{"formula": "Hf(NMe2)4 adsorbed on bare tetragonal SrTiO3(001), SrO-ended", "case": "adsorbed without dissociation, 0.83/nm²", "xc": "RPBE-D3//r2SCAN+rVV10", "remark": "not checked against measurements; the real surface's reconstruction is left out", "adsorption energy (negative if bound) [eV]": -2.73}
{"formula": "amorphous In-Ga-Zn oxide (In:Ga:Zn = 1:4:1)", "case": "O atom (bonded to 3 Ga; 2.86 Å from the defect) at an O vacancy holding one H (charge -1; as H on metal; the missing O was bonded to 1 In and 2 Ga; nearest metals Ga at 1.8 Å, Ga at 2.0 Å, In at 2.5 Å, Zn at 3.3 Å and Ga at 3.4 Å)", "xc": "HSE06 on r2SCAN geometries", "remark": "such values missed their lab check; a learned potential made the glass; it may ionize in a larger cell; metals trap two of the electrons, and in HSE06 such forms are almost never as stable as charge +1", "quadrupole coupling C_Q of ¹⁷O [MHz]": 5.50}
{"formula": "HBr/GaN(10-10) (6.1 molecules nm⁻² adsorbed on the clean surface)", "case": "surface area of 0.99 nm² per cell", "xc": "r2SCAN+rVV10", "highest occupied level of the slab's upper half (relative to vacuum) [eV]": -6.29, "lowest unoccupied level of the slab's upper half (relative to vacuum) [eV]": -4.01}
{"formula": "gaseous WH2F4", "case": "name: tetrafluorodihydridotungsten", "xc": "G0W0@ωB97X-D3(BJ)//ωB97X-D3(BJ)", "remark": "not checked against measurements", "binding energy of occupied level 7 (counted from the highest, with levels of like energy grouped) [eV]": 17.1, "binding energy of occupied level 8 (counted from the highest, with levels of like energy grouped) [eV]": 17.2, "binding energy of occupied level 9 (counted from the highest, with levels of like energy grouped) [eV]": 17.9, "binding energy of occupied level 10 (counted from the highest, with levels of like energy grouped) [eV]": 18.3, "binding energy of occupied level 11 (counted from the highest, with levels of like energy grouped) [eV]": 36.8, "binding energy of occupied level 12 (counted from the highest, with levels of like energy grouped) [eV]": 37.3}
{"formula": "monoclinic ZrO2", "sg": "P21/c", "case": "Ir on Zr's site, charge +1, spin 1, about C1 symmetry", "xc": "DD-PBE0 on HSE06 geometries", "remark": "the ground state is unsure", "net spin on all the Ir atoms [electrons]": 1.24, "net spin on all the O atoms [electrons]": 0.73, "net spin on all the Zr atoms [electrons]": 0.03}
{"formula": "reaction RhCp(CO)2* → Rh(CO)2* + (Cp)* on Rh(111) precovered with 5.7 CO per nm²", "case": "in-plane cell area 1.57 nm²", "xc": "optB88-vdW//rev-vdW-DF2", "remark": "the same calculation in rev-vdW-DF2 missed its lab check on clean surfaces' barriers; DFT didn't follow the whole path; the clean surface's value is doubtful", "energy of the transition state less that on the clean surface, both relative to the gas [eV]": -0.05}
{"formula": "zinc-blende InP", "sg": "F-43m", "case": "Be on In's site next to O on P's site, charge +2, atom: Be with 1 O at 1.50 Å and 2 P at 2.14 Å, part of the defect", "xc": "r2SCAN ΔSCF", "remark": "such values missed their lab check, which had only other elements; one k-point can split like atoms by about 0.3 eV", "core-level Be 1s binding-energy shift (relative to Be on In's site at charge -1) [eV]": 0.93}
{"formula": "the gas-phase abstraction Ru(cymene)(chd) + CH3 → Ru(cyclo[C(C(CH3)2)CHCHC(CH3)CHCH])(chd) + CH4", "case": "chd: 1,3-cyclohexadiene, cymene: p-cymene", "xc": "transition-state theory with Eckart tunneling on PBE0-D3(BJ)//ωB97X-D3(BJ)", "remark": "not checked against measurements", "log10 of the rate constant in cm³ molecule⁻¹ s⁻¹ (100 °C, high-pressure limit)": -15.3, "log10 of the rate constant in cm³ molecule⁻¹ s⁻¹ (200 °C, high-pressure limit)": -15.0, "log10 of the rate constant in cm³ molecule⁻¹ s⁻¹ (300 °C, high-pressure limit)": -14.7, "log10 of the rate constant in cm³ molecule⁻¹ s⁻¹ (400 °C, high-pressure limit)": -14.4}
{"formula": "AlSb:Sn (F-43m, N_Sn = 5.4×10²⁰ cm⁻³, 3.12% of Al sites)", "case": "non-SOC calculation, ordered array of charge-neutral dopants, undoped r2SCAN+rVV10 cell parameters", "xc": "TASK on r2SCAN geometries", "remark": "not checked against measurements", "theoretical mean energy of the minority-spin impurity band in the gap (above the valence band edge) [eV]": 1.91, "theoretical bottom of the minority-spin impurity band in the gap (above the valence band edge) [eV]": 1.58, "theoretical top of the minority-spin impurity band in the gap (above the valence band edge) [eV]": 2.01, "filling of the minority-spin impurity band in the gap [%]": 8, "share on Sn of the minority-spin impurity band in the gap [%]": 21, "share on Sn's neighbors of the minority-spin impurity band in the gap [%]": 51}
{"formula": "B substituting for Si at the metastable form of the coincidence interface of Si-terminated NiSi2(111) with N-terminated TiN(111)", "case": "one solute atom per 0.88 nm², matched at 7:12 surface cells, rotated by 10.9°, TiN strained by -2.8% and -2.8%", "xc": "RPBE", "remark": "the same calculation in r2SCAN missed its lab check; an idealized interface, with no sites tried inside the TiN; the clean interface may be only metastable; the fracture surfaces are metastable; the conductor would break within itself first", "Rice-Wang change in the work of separation per solute atom (negative if embrittling) (solute on the TiN fracture surface) [eV]": -1.05}
{"formula": "TiAl3", "sg": "I4/mmm", "case": "rhodium diffusion via vacancies, initial configuration Rh on Al site plus V(Al), ground-state pair has Rh shifted to the Ti site", "xc": "DFT-r2SCAN", "Bader charge of Rh (at the transition state) [e]": -1.76, "magnetic moment of Rh (at the transition state) [μB]": 0, "relaxation volume (at the transition state) [Å³]": -6.6, "shortest Rh-Al distance (at the transition state) [Å]": 2.57, "shortest Rh-Ti distance (at the transition state) [Å]": 2.58}
{"formula": "W2N", "sg": "I41/amd", "case": "free-standing 0.59 nm diameter [001] nanowire, 18 atoms per repeat, as W12N6, 300 K, current along the wire", "xc": "RPBE on rescaled r2SCAN geometries", "remark": "not checked against measurements; functionals differ widely on its moments", "ballistic conductance (Fermi level shifted by -0.2 eV) [G₀]": 2.80, "ballistic conductance (Fermi level shifted by -0.1 eV) [G₀]": 1.74, "ballistic conductance (Fermi level shifted by +0.1 eV) [G₀]": 1.54, "ballistic conductance (Fermi level shifted by +0.2 eV) [G₀]": 1.06}
{"formula": "crystalline AlF3", "sg": "R-3c", "case": "etch reaction AlF3(s) + 2 PEt3(g) → AlF3(PEt3)2(g)", "xc": "RPBE//r2SCAN+rVV10", "remark": "only r2SCAN+rVV10 has a lab check's verdict", "overall reaction energy per atom removed [eV]": 0.27}
{"formula": "splitting of surface-bound MoCl5 into adsorbed MoCl4 and one chlorine adatom on the silicon-terminated (112) face of tetragonal MoSi2 precovered with 5.6 iodine atoms per square nanometer", "case": "in-plane cell area 1.24 nm²", "xc": "optB88-vdW//rev-vdW-DF2", "remark": "the same calculation in rev-vdW-DF2 missed its lab check on clean surfaces' barriers; the surface itself rearranges; the layer rearranges into a higher form than its reference, and a lower one may exist; the search may have missed a lower arrangement of the layer; it binds differently on the clean surface", "energy of the transition state less that on the clean surface, both relative to the gas [eV]": 2.43}
{"formula": "adsorbed Re monomer on the clean (001) surface of beta-Mo2N", "xc": "transition-state theory on r2SCAN+rVV10 with rev-vdW-DF2's prefactor", "remark": "this method missed its lab check on barriers; the adatom is metastable, as it's lower once it enters or rearranges the surface; functionals disagree on its spin; the slab's magnetism may be an artefact", "rate per path of hopping in the easiest direction (25 °C) [s⁻¹]": 5.4e-07, "rate per path of hopping in the easiest direction (100 °C) [s⁻¹]": 0.0025, "rate per path of hopping in the easiest direction (250 °C) [s⁻¹]": 39, "rate per path of hopping in the easiest direction (400 °C) [s⁻¹]": 8200}
{"formula": "the product complex of the gas-phase protolysis Al(CH3)2Cl + H2O2 → Al(CH3)(OOH)Cl + CH4", "case": "singlet", "xc": "PW6B95-D3(BJ)//ωB97X-D3(BJ)", "remark": "not checked against measurements", "enthalpy at 298 K relative to the separated reactants [kJ/mol]": -159.9}
{"formula": "bare w-ZnO(10-10)", "case": "ordered monolayer of the thiol C11H25NS (R-SH → RS* + H*, R = 11-aminoundecyl, H* on a surface anion)", "xc": "r2SCAN+rVV10 on rev-vdW-DF2 geometries", "remark": "this kind of calculation missed its lab check", "packing density with the lowest energy per molecule (out of 2.98, 3.98 and 4.47) [molecules/nm²]": 2.98}
{"formula": "Si–Si bond oxidation in SiH(SiH3)2-SiH3 (Si cluster model) by aqueous HO2⁻", "case": "2 addl. explicit H2O, 1 M etchant, alt. path (not lowest found), stepwise oxidation", "xc": "DLPNO-CCSD(T)/CBS//B3LYP-D4 plus ωB97M-V/SMD solvation", "remark": "this method missed its lab check", "Gibbs energy barrier at 25 °C (largest rise from the reactants or any minimum reached first) [kJ/mol]": 53.0}
{"formula": "the gas-phase protolysis RhF6 + CH3C(O)OH → Rh(CH3C(O)O)F5 + HF", "xc": "r2SCAN-D4//ωB97X-D3(BJ)", "remark": "the same calculation in ωB97M-V missed its lab check on activation energies", "activation enthalpy at 298 K (from separated reactants, quartet path) [kJ/mol]": 58.9}
{"formula": "the reaction HfCp(NH)Cl* → HfCp(NH)* + Cl* on Hf/N-terminated HfN(100)", "xc": "optB88-vdW//rev-vdW-DF2", "remark": "this method puts whole depositions too far uphill", "reaction energy (each species adsorbed separately) [eV]": 0.22}
{"formula": "amorphous mixed oxide of indium, gallium and zinc in the atomic proportions 1:3:2", "case": "O atom (neighbours Ga at 1.82 Å (which has 4 O), Zn at 1.94 Å (4 O), In at 2.08 Å (5 O)), sample 5, generated by quenching, no defect introduced, smeared by 1 eV, energy axis anchored to the peak position measured for ZnO", "xc": "r2SCAN with half a core hole", "remark": "not checked against measurements; a learned potential made the glass", "peak cross-section of the O K-edge absorption (1st of 3 peaks) [Mb]": 1.24, "peak cross-section of the O K-edge absorption (2nd of 3 peaks) [Mb]": 1.06, "peak cross-section of the O K-edge absorption (3rd of 3 peaks) [Mb]": 0.79}
{"formula": "glassy GeS2", "case": "reaction Ge-S + NH3 → Ge-NH2 + H-S of one molecule with one Ge-S bond, mean value for 3 representative bonds", "xc": "rev-vdW-DF2 on r2SCAN+rVV10 geometries", "remark": "barely checked against measurements; a learned potential made the glass; probably about 0.2 eV too low, to judge by coupled cluster on molecules; at some sites a higher saddle may lie on the way; at some sites it includes the molecule's move from another atom, where it may react more easily", "activation barrier (from the molecule's lowest state beside the bond) [eV]": 1.18}
{"formula": "unpassivated Si(111) surface in the 2×2 adatom–rest-atom structure", "case": "C atom (in C3H9Si; bonded to 3 H and Si; one of 3 alike) of reacted SiMe3Cl (split into C3H9Si (on Si) and Cl (on Si)), coverage 0.65 × 10¹⁴ cm⁻²", "xc": "HSE06 ΔSCF on r2SCAN+rVV10 geometries", "remark": "not checked against measurements; the real surface's full reconstruction is left out; other products may be lower", "core-level C 1s binding-energy shift (relative to C bonded to 3 H and Si in gaseous SiMe3Cl) [eV]": -1.54}
{"formula": "Nb(110) with 3.3 F per nm² on its terrace", "case": "etch step *NbF + *F → NbF2(g) (the Nb is an adatom, and takes F from the terrace), 1.23 nm² cell", "xc": "r2SCAN+rVV10", "remark": "not checked against measurements; a higher saddle may lie on the way; the open-shell product is less sure", "overall barrier (largest rise from any state to a later one, desorption included) [eV]": 4.55}